When CoAg2Al2 (R-3m) (no spin) is calculated with WC (remark: doubtful: it includes the strain energy of another functional's geometry), the energy relative to the ferromagnetic start is 16.09 meV per Co atom.